Computed values

oxygen interstitial close to the amorphous ZrO2/amorphous Al2O3 interface, 0.2 Å into the amorphous Al2O3 from interface 2, bonded to 1 Al + 1 O + 2 Zr at charge 0, bonded to 2 Al + 1 Zr at charge -2; HISS (remark: one site in one model; a metastable level in HSE06; the defect moves or rebonds away from this site; not converged with the cell's size; its depth differs with its charge; the same calculation in HSE06 missed its lab check); defect level (-1/-2) above EV of a-ZrO2: 2.01 eV